DFT results

Formula, Space group, Case, Theory, Remark, Result
BiScPbSrO₆, "R3, no. 146", -, GGA-PBEsol, -, hole mass (harmonic mean over directions) 1.566 m_e; shear modulus (Hill average) 55.20 GPa; Young's modulus (Hill average) 144.2 GPa; highest zone-centre vibration of the computed cell 678.9 cm⁻¹; Poisson's ratio (Hill average) 0.306; longitudinal speed of sound in a polycrystal 5.077 km/s
Cd₂Cu₂Ba₂S₅, "C2/m, no. 12", -, optB88-vdW, -, hole mass (harmonic mean over directions) 0.627 m_e
Ga₃AlIn₂Te₅Se, "Cm, no. 8", -, LDA, -, hole mass (harmonic mean over directions) 0.338 m_e
Al₆Ag₂AsP₃Te₄, "Fmm2, no. 42", -, HSE, -, hole mass (harmonic mean over directions) 0.619 m_e; energy of mixing from AgAl3As2Te2 and AgAl3P2Te2 in the P-4m2 structure 0.943 meV/atom
Y₂O₂BrI, "P4mm, no. 99", "2D form, 1-layer", r2SCAN+D3(BJ), -, hole mass (harmonic mean over directions) 0.498 m_e
In4S2Se3Te, Pm, -, r2SCAN+D4, doubtful: the gap is so narrow that the bands may be inverted, hole mass (harmonic mean over directions) 0.481 m_e
Cu₂ScYO₂Se₂, "P4mm, no. 99", -, r²SCAN, doubtful, hole mass (harmonic mean over directions) 0.639 m_e
AlMnSi, "I4mm, no. 107", -, rVV10, doubtful, hole mass (harmonic mean over directions) 1.095 m_e
Br4I3Cl, Imm2, -, PBEsol+D3(BJ), -, hole mass (harmonic mean over directions) 1.314 m_e
GaBSi₄P₂, "I4̄, no. 82", -, mBEEF, -, hole mass (harmonic mean over directions) 0.258 m_e
Hf3Zr2S2Se8, Cm, "sheet, 2 layers", rVV10, -, hole mass (harmonic mean over directions) 0.198 m_e
Sr2ScBiO6, R-3, -, r²SCAN, doubtful, hole mass (harmonic mean over directions) 3.251 m_e